Computed values

compound & space group & functional & remark & formation energy [eV per atom] & experimental value \\
\hline
TiV$_{5}$C$_{3}$ & R3 & SevenNet-0 (machine-learned potential) & - & -0.52 & - \\
Y$_{2}$AsTe & R3m & r2SCAN+SOC & - & -1.73 & - \\
Sc2Si2Se7 & C2/m & r2SCAN+rVV10 & - & -0.94 & - \\
Sn$_{2}$AsSe & R-3m & DFT (r2SCAN) & - & -0.19 & - \\
Ti$_{3}$VC$_{2}$N$_{2}$ & Cmmm & r2SCAN-L & - & -1.34 & - \\
LiHfPtIn & F-43m & DFT-PBEsol & - & -0.76 & - \\
SnGe$_{5}$ & P-4m2 & DFT (r2SCAN) & - & 0.04 & - \\
In$_{4}$NPAs$_{2}$ & P3m1 & r2SCAN+SOC & - & -0.14 & - \\
LiHfIrGe & F-43m & DFT (LDA) & - & -0.78 & - \\
Li$_{2}$Nb$_{2}$Se$_{3}$O & P3m1 & DFT (r2SCAN) & - & -1.38 & - \\
PtCu$_{6}$Zn & P4/mmm & TPSS & doubtful: it includes the strain energy of another functional's geometry & -0.11 & - \\
BaY$_{2}$S$_{3}$ & P-3m1 & SCAN & doubtful: it includes the strain energy of another functional's geometry & -2.34 & - \\
Al$_{5}$N$_{3}$As$_{2}$ & Cm & DFT (r2SCAN) & - & -0.91 & - \\
AgBC$_{4}$P$_{4}$ & P-43m & PET-OMAD-S (machine-learned potential) & - & 1.13 & - \\
Ag$_{2}$ZnSiSe$_{2}$S$_{2}$ & C2 & MACE-MPA-0 (machine-learned potential) & - & -0.44 & - \\
HfTaNi$_{4}$Si$_{4}$ & Cmmm & LAK & doubtful: it includes the strain energy of another functional's geometry & -0.54 & - \\
MgCu$_{2}$GeO$_{4}$ & I-4 & RPA@r2SCAN & - & -1.57 & - \\
ZrNi3Si2 & P6/mmm & AM05 & doubtful & -0.77 & - \\
Sc$_{2}$Pd$_{3}$Pt & R-3m & DFT (r2SCAN) & - & -0.79 & - \\
InGaBP3 & Cm & PET-MAD-S 1.6 (machine-learned potential) & - & -0.27 & - \\
LaSc3 & P-6m2 & DFT (LDA) & doubtful: it includes the strain energy of another functional's geometry & 0.11 & - \\
In4Al3Sb7 & R3m & PET-MAD-S 1.6 (machine-learned potential) & - & -0.23 & - \\
CdPdNiIn & F-43m & SOGGA11 & - & -0.25 & - \\
LaIr2SiAs & I4mm & BLYP & - & -0.76 & - \\
AgCuCdGeSe3S & P1 & hybrid DFT (HSE06) & - & -0.45 & - \\
beta1-Cu$_{3}$Al & - & hybrid DFT (HSE06) & doubtful: it includes the strain energy of another functional's geometry & -0.19 & Cu3Al (phase not stated): formation enthalpy = -16.8 kcal/mol (298 K) \\
CaFeS$_{2}$O$_{8}$ & C2/m & DFT-PBEsol & - & -1.78 & - \\
Mg$_{2}$BiS & R-3m & DFT (r2SCAN) & - & -0.87 & - \\
Na$_{2}$BaSiSe$_{4}$ & I-42m & BLYP & doubtful: it includes the strain energy of another functional's geometry & -1.23 & - \\
CoSi$_{2}$ & I4/mcm & RPA@r2SCAN & - & -0.19 & CoSi2 (Fm-3m): formation enthalpy = -24.6 kcal/mol (298 K) \\
In$_{2}$AlGa$_{3}$As$_{6}$ & P1 & SOGGA11 & - & -0.28 & - \\
ZrIr$_{2}$In & Pmmm & DFT (LDA) & - & -0.59 & - \\